DFT results

DFT-r2SCAN run on Ag2NiCr3Se8 (R-3m), (10-11) surface, ending in half a plane of Se over Ag finished: work function = 5.55 eV
r²SCAN+rVV10 run on ordered Hg₀.₂₅Zn₀.₇₅Se (Pmn2₁, no. 31), (110) surface plane, terminated by HgSe over ZnSe, from the bulk band edges finished: electron affinity = 4.61 eV
r²SCAN with HSE06 band edges run on MgSnN2 (I-42d), Pr on Mg's site, in equilibrium with the phases into which the crystal would decompose finished: formation energy with Fermi level in mid gap = 0.57 eV
r²SCAN with HSE06 band edges run on lanthanum oxysulphate (La₂O₂(SO₄)) (C2/c, no. 15), H interstitial (Hᵢ) finished: transition level above valence band (+1/-1) = 4.32 eV, transition level below conduction band (+1/-1) = 2.48 eV
r²SCAN with HSE06 band edges run on La3YO6 (Ia-3), La on Y's site, in the growth that favours it most (remark: Its formation energy is below zero at every Fermi level, so either the crystal takes up this defect in bulk, or a competing phase that would limit it isn't listed) finished: formation energy with Fermi level in mid gap = -0.21 eV
DFT-r2SCAN run on BiTiSbO₆ (P3̄1c, no. 163), (101̄2) surface plane, terminated by 2 O over 2 O and TiSb, from the bulk band edges finished: ionization potential = 6.66 eV
DFT-r2SCAN run on LaCuMgFeO6 (Pc) finished: net magnetic moment = 0.00 μB per atom
r²SCAN+rVV10 with HSE06 band edges run on Sr2ZnBiP (P21/m), Zn vacancy finished: unpaired electrons (charge 0) = 0.00, unpaired electrons (charge -1) = 1, unpaired electrons (charge -2) = 0.00
DFT-HSE06 run on orthorhombic Ca2Si (Pnma), (101) surface, ending in CaSi over Ca, from the bulk band edges finished: electron affinity = 2.51 eV
DFT-r2SCAN run on baddeleyite (zirconium oxide), Y replacing Zr adjacent to Ca replacing Zr (YZr–CaZr) (remark: the host may rearrange around Ca_Zr–Y_Zr(-1); the host may rearrange around Ca_Zr(0)) finished: binding energy (positive if they attract) (Ca_Zr(0) + Y_Zr(-1) → Ca_Zr–Y_Zr(-1)) = 0.42 eV
r²SCAN+rVV10 with HSE06 band edges run on MgHg3Se4 (P-43m), Li on Hg's site, in the growth that favours it most finished: formation energy with Fermi level in mid gap = 0.45 eV
DFT-r2SCAN run on Sr₃Ga₂O₆ (I4/mmm, no. 139), (001) surface plane, terminated by O over Sr finished: surface energy = 0.75 J/m²
r²SCAN+U run on Sr₃YFeO₆ (R3̄c, no. 167), (101̄1) surface plane, terminated by half a layer of Fe over O finished: outer atoms move out from slab middle (Fe) = -0.23 Å
DFT-r2SCAN run on Ba3Si2B6O16 (P-1), neutral Si vacancy, Si-rich finished: change of net moment = 0.0 μB
DFT-HSE06 run on H-type lanthanum pyrosilicate (P1̄, no. 2), Zr replacing La (ZrLa), site 2i at 0.24 0.72 0.35 finished: zero phonon line (hole capture at charge 0) = 4.90 eV, relaxation energy (hole capture at charge 0) = 1.36 eV, mean phonon energy (hole capture at charge 0) = 67 meV, lower bound on the Huang Rhys factor (hole capture at charge 0) = 20.3, classical barrier to nonradiative capture (hole capture at charge 0) = 2.29 eV, emission peak if radiative (hole capture at charge 0) = 3.53 eV
DFT-r2SCAN run on Ba3SrTi4O12 (I4mm) finished: nearest neighbours (Ti–O) = 1.83 Å, nearest neighbours (Sr–O) = 2.71 Å, nearest neighbours (Ba–O) = 2.78 Å
DFT-HSE06 run on Sr4Nb2O9 (P63/m), Mn on Nb's site finished: transition level above valence band (+1/0) = 0.61 eV, transition level below conduction band (+1/0) = 4.81 eV, transition level above valence band (0/-1) = 1.30 eV, transition level below conduction band (0/-1) = 4.12 eV, transition level above valence band (-1/-2) = 3.91 eV, transition level below conduction band (-1/-2) = 1.50 eV
DFT-r2SCAN run on Y₃Ni₆Al₂ (Im3̄m, no. 229), neutral Al vacancy defect (VAl), Al-rich finished: formation energy = 2.72 eV
r²SCAN+U run on BaSrFe₄O₈ (P3̄1m, no. 162), (0001) surface plane, terminated by half a layer of Sr over 3 O finished: filled surface states above valence top = 0.10 eV, tensile surface stress averaged over directions = -0.7 N/m
DFT-HSE06 run on As₂Se₂S (C2/m, no. 12), (201) surface plane, terminated by Se over S, from the bulk band edges finished: electron affinity = 4.42 eV
DFT-r2SCAN run on inverse Heusler Fe₂CoGe, isolated P impurity (remark: it replaces Ge) finished: heat of solution at saturation = 0.36 eV, change of volume = -4.2 Å³ per solute atom
DFT-r2SCAN run on MnPd₂ (Pnma, no. 62), (013) surface plane, terminated by MnPd₂ over MnPd₂ finished: tensile surface stress averaged over directions = 1.5 N/m
DFT-r2SCAN run on ScMnFe (Imma, no. 74), (001) surface plane, terminated by 2 Fe over Sc finished: work function = 3.82 eV
DFT-r2SCAN run on Sc3ZrN4 (Cmmm), (010) surface, ending in Sc2N2 over ScZrN2 finished: work function = 2.25 eV